DFT results

Within r2SCAN+rVV10, VTiAgSe4 (P2/m, No. 10) (element: Ag) is found to have a computed energy gap Eg of the framework with all Ag atoms removed of 0.00 eV.